First-principles data

compound; symmetry; case; method; remark; result
NbC; Fm-3m; Sn on C's site; r²SCAN; -; "Bader charge on Sn -0.52 e; atomic magnetic moment of tin 0 μB; V_rel 19.2 Å^3; closest Sn-Nb contact 2.53 Å; closest Sn-C contact 3.18 Å"
baddeleyite (zirconium dioxide); -; Sc_Zr–Ta_Zr pair, in its lowest form at each charge; HSE06; "the supercell may bias an open shell's anisotropy; not checked against measurements"; "min eig(P_ij), elastic dipole tensor, q = -1, E_F − E_VBM = 0 (positive for expansion) -6.5 eV; middle of the three eigenvalues of the elastic dipole P, charge state q = -1, Fermi level pinned at the VBM, P > 0 for expansion -5.4 eV; largest elastic dipole eigenvalue at charge -1, Fermi energy at the valence-band maximum (positive if the lattice expands) -0.3 eV"
bare β-Ga2O3(010); -; "etch step *GaF + HF(g) → *GaF-F + H (on 1 O), where F is shared with Ga (HF splitting its H-F bond; once the site has reacted with 1 HF), 1.37 nm² cell"; r2SCAN+rVV10; "a surface atom is also pulled from its site; the surface is metastable, as it has a lower form"; dipole change Δμ per cell along the outward surface normal (adsorbed-product state minus starting surface) 0.18 e Å
missing O atom with H added, near the boundary of amorphous HfO2 on amorphous SiO2; -; 2.0 Å into the amorphous HfO2 from interface 1; r²SCAN; "one site in one model; the defect moves or rebonds away from this site; a lower structure may be missing; the passivant doesn't stay bonded at the defect; a nearby site is lower; a lower state of another sort isn't counted; includes a wider rearrangement of the stack; not checked against measurements"; binding energy of H relative to a free H atom (positive if bound), Fermi level at the VBM of amorphous HfO2 3.75 eV
additional rhodium atom in the amorphous MgSiO3 matrix; -; charge 0, mean over cells; HSE06 on r2SCAN geometries; "not checked against measurements; a learned potential made the glass"; energy barrier to migrate 10 Å from the most stable site 1.85 eV
standard-density a-SiO2 network prepared by the bond-switch technique; -; one NO molecule, at one cell's bottleneck, in a ring of 9 Si and 9 O atoms, centred 2.1 Å from the nearest atom of the undisturbed glass, closest contact N to O 2.42 Å; transition-state theory on r2SCAN+rVV10; "not checked against measurements; the glass is a bond-switching model; the search can miss sites where the gas takes an electron or reacts; uncertain by an order of magnitude or more; a real film may be far more permeable"; "log_10 of the 25 °C dilute-gas permeability through that cell, expressed in mol s⁻¹ m⁻¹ Pa⁻¹ -27.2; log_10 of the 200 °C dilute-gas permeability through that cell, expressed in mol s⁻¹ m⁻¹ Pa⁻¹ -22.8; log_10 of the 400 °C dilute-gas permeability through that cell, expressed in mol s⁻¹ m⁻¹ Pa⁻¹ -20.6; log_10 of the 900 °C dilute-gas permeability through that cell, expressed in mol s⁻¹ m⁻¹ Pa⁻¹ -18.2"
monoclinic hafnia; -; Ba_Hf–Zr_Hf pair, charge -1, spin 1/2, about C1 symmetry, nucleus: Zr with 7 O at 1.93 to 2.28 Å, part of the defect, 4.68 Å from the atom with the most spin; HSE06; "this charge is never the stable one; the isotropic part lacks core polarization"; anisotropic component (A∥ − A_iso)/2 of the ⁹¹Zr hyperfine tensor -0.08 MHz
amorphous InGaZnO_x (In/Ga/Zn molar ratio 10/1/1); -; "O atom (bonded to 3 In and 1 Zn; 3.37 Å from the defect) at an O vacancy holding one H (charge +1; as H on metal; the missing O was bonded to 4 In; nearest metals In at 2.0 Å, In at 2.5 Å, In at 2.6 Å, In at 3.4 Å and In at 4.2 Å)"; HSE06 on r2SCAN geometries; "such values missed their lab check; a learned potential made the glass"; electric quadrupole coupling constant C_Q of the O-17 nucleus 5.08 MHz
β-silicon nitride; -; Hf_Si–Si_N pair, charge -2, spin 1/2, on the N site with 3 Si at a mean 1.74 Å, about C1 symmetry; HSE06; -; "total spin population on the Hf atoms 0.17 electrons; total spin population on the N atoms 0.27 electrons; total spin population on the Si atoms 0.56 electrons"
alpha-aluminum oxide; -; Hf_Al–O_i pair, in its lowest form at each charge; DD-r2SCAN; not checked against measurements; "relaxation volume in charge state +1 with the Fermi level at the valence band maximum 19.0 Å^3; charge-state +1 relaxation volume, Fermi level pinned to the conduction band edge 27.0 Å^3; ∂E^f/∂ε_biax, (001) plane, tensile ε > 0, q = +1, E_F = VBM -483 meV/%; dE_f/dε for uniaxial stress ∥ [100] (ε > 0 in tension, q = +1, E_F = E_VBM, min. over orientations) -315 meV/%; strain coefficient of the formation energy (tension positive) for uniaxial loading along [100] with free lateral relaxation, most positive over orientations, charge +1, Fermi level at E_V -48 meV/%"
amorphous indium zinc oxide with an atomic In:Zn ratio of 1:2; -; "O atom (bonded to 2 In and 2 Zn; 3.32 Å from the defect) at interstitial H (charge -1; as H on metal; nearest metals Zn at 1.6 Å, Zn at 1.9 Å, In at 2.2 Å, Zn at 3.0 Å and In at 3.4 Å)"; LAK on r2SCAN geometries; "such values missed their lab check; a learned potential made the glass; usually not the lowest form at this charge"; electric quadrupole coupling constant C_Q of the O-17 nucleus -1.84 MHz
a-In-Ga-Zn-O (In:Ga:Zn = 1:1:2) containing an O_i defect; -; at a site where it rests at charge 0 as a peroxide ion, with O bonded to Zn at 1.97 Å, In at 2.17 Å, and O bonded to Zn at 2.06 Å, Zn at 2.06 Å, Zn at 2.41 Å; r²SCAN; "a learned potential made the glass; not checked against measurements, and a related check on crystals missed; one site in one model"; E(0/-2) - E_VBM 0.81 eV
AsH3/Al(111), clean surface; -; coverage 0.91 per nm², intact; r2SCAN+rVV10; -; adsorption-induced work function change -0.51 eV
purple plague; Fm-3m; solute Bi atoms, rich limits set by the pure elements or spontaneous vacancies, ignoring other compounds; optB86b-vdW on r2SCAN geometries; "the same calculation in r2SCAN missed its lab check; this route is in doubt"; "equilibrium E_a for Al-vacancy-assisted diffusion from the ground-state site, Au-rich 1.37 eV; Al-rich equilibrium activation enthalpy of diffusion via V_Al, with its most stable site as the zero of energy 2.48 eV"
CF2 on the clean SrO-terminated tetragonal SrTiO3(001) surface; -; coverage 0.83 per nm², intact; HSE06-D3//r2SCAN+rVV10; "not checked against measurements; partly dissociated, with a bond stretched by over 18%; the real surface's reconstruction is left out; at best metastable, as a reacted form is lower in r2SCAN+rVV10"; adsorption energy E_ads (negative = exothermic) -2.95 eV
amorphous In-Zn oxide (In:Zn = 5:1); -; "O atom (neighbours Zn at 2.00 Å (which has 4 O), In at 2.06 Å (4 O), In at 2.18 Å (6 O), In at 2.33 Å (6 O); 3.22 Å from the defect) at an O vacancy (charge 0; the missing O was bonded to 3 In and 1 Zn; nearest metals In at 1.8 Å, Zn at 2.4 Å, In at 2.6 Å, In at 2.7 Å and In at 3.0 Å), 1 eV broadening, energy scale calibrated to ZnO's measured peak"; r2SCAN with half a core hole; "not checked against measurements; a learned potential made the glass; it may ionize in a larger cell"; "O K-edge XANES peak height (absolute cross section, peak 1 of 4) 0.98 Mb; O K-edge absorption cross section at the 2nd of 4 peaks 0.84 Mb; O K-edge XANES intensity at the top of peak 3 of 4 (as a cross section) 0.56 Mb; O K-edge NEXAFS peak height (absolute cross section, 4th of 4 peaks) 0.47 Mb"
one additional O atom incorporated in an amorphous Ni60Nb40 matrix; -; mean over cells, without zero-point energy; RPBE on rescaled r2SCAN geometries; "not checked against measurements; an unconverged hop may be higher; a most stable site has a host atom moved to another place, and a lower one may have been missed; for H in metallic glasses such barriers are mostly above the measured ones; a learned potential made the glass"; diffusion activation energy E_D 1.57 eV
Al3InAs4; P-43m; Co_Al, an ordered alloy; r2SCAN with HSE06 band edges; "less sure for a partly filled d or f shell; a charge may not be stable; this method missed its lab check"; "E(-1/-2) - E_VBM 2.09 eV; E_CBM - E(-1/-2) 0.06 eV"
TiO2:Gd,F (rutile, 1 Gd_Ti + 1 F_O in 16 f.u.); -; lowest arrangement found, stress-free, space group Cm, the ideal rutile cell's axes a ≤ b, single domain at 0 K and fixed strain; r2SCAN+rVV10 with PBEsol's Born charges and ε∞; "this method missed its lab check; the rutile cell can't hold a distortion that may lower it; the cell is polar, so this may be a frozen ferroelectric's response; undoped rutile TiO2 comes out much too soft"; "large-signal permittivity along c over ±1 MV/cm 205; P_ind along c (E = 1 MV/cm) 18.05 μC/cm2; c-axis energy storage density (ESD) at 1 MV/cm 8.88 J/cm³"
amorphous gallium zinc oxide with an atomic Ga:Zn ratio of 1:5; -; "Ga atom (bonded to 4 O; 3.93 Å from the defect) at an O vacancy holding one H (charge -1; as H on metal; the missing O was bonded to 4 Zn; nearest metals Zn at 1.6 Å, Zn at 1.7 Å, Zn at 1.7 Å, Zn at 2.2 Å and Zn at 3.5 Å)"; HSE06 on r2SCAN geometries; "such values missed their lab check; a learned potential made the glass; metals trap two of the electrons, and in HSE06 such forms are almost never as stable as charge +1"; ⁷¹Ga quadrupole coupling constant (C_Q) 25.5 MHz
shorted metal-ferroelectric-metal structure of Pca2_1 ZrO2(001) with W(110) as top and bottom electrodes; -; 8 cation planes thick, bcc W strained to fit the film, abrupt single-domain model, polarization counted from cubic fluorite, with 1 O added for each outermost cation at its top interface; LDA on r2SCAN+rVV10 geometries; not checked against measurements; "Φ_Bn(P↑) − Φ_Bn(P↓), averaged over both interfaces -0.45 eV; [E(P↑) − E(P↓)]/A -0.10 J m⁻²"
TaTiN2; I4_1/amd; V_Ta^0, reconstructed, with one Ti atom moved from its own site to a site of Ta, removed Ta referred to the pure element; r2SCAN+rVV10 on rescaled r2SCAN geometries; "not checked against measurements; the real crystal is probably full of vacancies, unlike this ideal one"; defect formation energy -0.57 eV
gas-phase protolysis NiCp2 + HBr → NiCpBr + CpH; -; -; PBE0-D3(BJ)//ωB97X-D3(BJ); "the same calculation in ωB97M-V missed its lab check on activation energies; part of the path wasn't followed, so the barrier may be higher"; ΔH‡(298 K) relative to separated reactants on the triplet surface 45.8 kJ mol⁻¹
the gas-phase protolysis SiBr4 + CH3C(O)OH → SiBr3OC(CH3)(O) + HBr; -; -; ωB97M-V//ωB97X-D3(BJ); "this method missed its lab check on activation energies; part of the path wasn't followed, so the barrier may be higher"; enthalpy of the singlet transition state relative to the separated reactants at 298 K 53.0 kJ mol⁻¹